Calculated properties

1. a-InGaZnO (In:Ga:Zn = 10:1:1), In atom (bonded to 5 O; to 6 O without the defect; 2.28 Å from the defect) at an O vacancy (charge +2; the missing O was bonded to 2 In and 1 Zn; nearest metals Zn at 2.2 Å, In at 2.3 Å, In at 2.9 Å, Ga at 3.0 Å and In at 3.6 Å): HSE06 on r2SCAN geometries (remark: such values missed their lab check, which had only other elements; a learned potential made the glass) quadrupole coupling constant C_Q of ¹¹⁵In -237 MHz